We ran HSE06 hybrid DFT on orthorhombic Ga4Ti2Hf (Immm, orthorhombic) and found that its frequency of the lowest Γ-point optical mode (negative values denote imaginary frequencies) is 67.12 cm⁻¹. When MnN2Se2 (C2/m) (spins parallel) is calculated with rev-vdW-DF2, the lattice constant a is 5.936 Å, the b-axis length is 3.422 Å, the lattice constant c is 10.06 Å, the calculated density is 3.925 g/cm3 and the average nearest-neighbor distance is 1.918 Å. When tetragonal CuBaPSe4 (I-4, tetragonal) is calculated with HSE06 hybrid DFT, the formation energy per atom is -0.80 eV per atom. We ran r2SCAN+rVV10 on Pb4Cd2O4BrCl3 (P1) (-0.75% biaxial strain in the (010) plane) and found that its average electron effective mass is 0.47 m_e. We ran PBEsol+SOC on rhombohedral MoRbBr6 (R-3m, rhombohedral) and found that its mean density of states in a window of roughly ±0.2 eV centred on EF is 0.675 states/eV per atom, its largest atomic spin magnetic moment is 0.872 μ_B and its maximum absolute site-resolved orbital moment m_orb is 0.108 μ_B. When tetragonal CrTi4N4 (I4/m, tetragonal) is calculated with HISS, the mean density of states in a window of roughly ±0.2 eV centred on EF is 0.323 states/eV per atom, the spin polarization P close to the Fermi level is -4.39 % and the largest atomic spin magnetic moment is 2.875 μ_B. We ran MACE-MPA-0 (machine-learned potential) on tetragonal HfSc2SrO6 (P4/mmm, tetragonal) and found that its volume is 12.9 Å³/atom. We ran r2SCAN meta-GGA on rhombohedral Zn2Co3Nb2 (R-3m, rhombohedral) (moments aligned ferromagnetically) and found that its magnetic moment is 0.16 μB/atom. When monoclinic ordered Cs0.5Rb0.5Ag3Te2 (C2/m, monoclinic) (+1.6% strain along [001], no Poisson relaxation) is calculated with DFT (PBEsol), the E(ε) − E(0) is 0.812 meV/atom and the tension-positive uniaxial stress is 0.441 GPa. When trigonal PbLiRbF6 (P312, trigonal) is calculated with PET-MAD-S 1.6 (machine-learned potential), the frequency of the lowest Γ-point optical mode (negative values denote imaginary frequencies) is 66.82 cm⁻¹. We ran HSE06 hybrid DFT on tetragonal ScLaSb (I4/mmm, tetragonal) (remark: doubtful: it includes the strain energy of another functional's geometry) and found that its formation energy per atom is -1.03 eV per atom. When monoclinic NiZr2S4 (Cm, monoclinic) (uniaxial strain ∥ [010]: -4.5%) is calculated with GFN1-xTB (tight binding) (remark: doubtful: it relaxed to a cell whose proportions differ from the given one's by over 8%), the E(ε) − E(0) is 7.467 meV/atom and the tension-positive uniaxial stress is -2.507 GPa. When rhombohedral BiTi2As (R-3m, rhombohedral) is calculated with PET-MAD-S 1.6 (machine-learned potential), the formation energy per atom is -0.60 eV per atom. We ran DFT (PBEsol) on monoclinic ordered KAlS1.5Te0.5 (C2, monoclinic) and found that its bulk modulus K is 29 GPa. When cubic PtIr3Rh4Mn4Si4 (P-43m, cubic) is calculated with DFT-LDA, the mean density of states in a window of roughly ±0.4 eV centred on EF is 0.722 states/eV per atom, the spin polarization P close to the Fermi level is -25.44 % and the largest atomic spin magnetic moment is 3.442 μ_B. We ran MACE-MPA-0 (machine-learned potential) on CdPt5Pd2 (I4/mmm) (+1.8% shear strain between [001] and [100]) and found that its shear stress is 1.478 GPa.